Simulation summary

## HgSnAs2 [I-42d]
HSE06 with spin-orbit coupling results
signed inversion gap at the HSE06 level (positive if normal, negative if inverted): -0.77 eV

## BiTlSe2 [R-3m]
HSE06 with spin-orbit coupling results
signed inversion gap at the HSE06 level (positive if normal, negative if inverted): -0.13 eV
E_g (HSE06+SOC): 0.13 eV
HSE06 topological band gap: 0.13 eV

## HfSe3 [P2_1/m]
HSE06 with spin-orbit coupling results
signed inversion gap at the HSE06 level (positive if normal, negative if inverted): 1.10 eV
E_g (HSE06+SOC): 0.49 eV
HSE06 topological band gap: 0.00 eV

## HfTe5 [Cmcm]
HSE06 with spin-orbit coupling results
signed inversion gap at the HSE06 level (positive if normal, negative if inverted): -0.53 eV
E_g (HSE06+SOC): 0.00 eV
HSE06 topological band gap: 0.00 eV

## Bi2GeTe4 [R-3m]
HSE06 with spin-orbit coupling results
signed inversion gap at the HSE06 level (positive if normal, negative if inverted): -0.35 eV